Compound & System & Method & Remark & Result \\
\hline
H interstitial near the amorphous Al$_2$O$_3$/amorphous In$_3$GaZn$_2$O$_8$ interface & amorphous Al$_2$O$_3$ layer, 3.2 Å away from interface 1, bonded to 1 oxygen when the charge is +1, and to 2 aluminum and 1 zinc when it is -1 & HSE06 & one site in one model; a metastable level; its depth differs with its charge; this method missed its lab check; includes rebonding & vertical level above valence band of amorphous In3GaZn2O8 (charge -1 to 0) 0.53 eV; relaxation energy after the vertical transition (charge -1 to 0) 1.70 eV; mass-weighted displacement ΔQ between the charge states (0/-1) 8.5 amu^½ Å \\
vacant O site near the boundary between non-crystalline HfO$_2$ and non-crystalline In$_3$GaZn$_2$O$_8$ & interface 1, depth 3.4 Å into a-HfO$_2$, 3 hafnium neighbors & HSE06 & one site in one model; one charge is only metastable; not converged with the cell's size; this method missed its lab check; includes rebonding & vertical level above valence band of amorphous In3GaZn2O8 (charge 0 to +1) 2.09 eV; relaxation energy after the vertical transition (charge 0 to +1) 1.11 eV; mass-weighted displacement ΔQ between the charge states (+1/0) 7.2 amu^½ Å \\